First-principles data

Calculations on η-carbide-type Zr4Pd2O with linear response in LDA yield a maximum Stoner factor of 0.71.